Calculated properties

compound & symmetry & system & method & remark & highest Γ-point phonon frequency [cm⁻¹] \\
\hline
GaAlBP₃ & Imm2, orthorhombic & with the lattice vectors of GaAlBAs₃ & PBEsol+D3(BJ)-ATM & without LO-TO splitting & 584 \\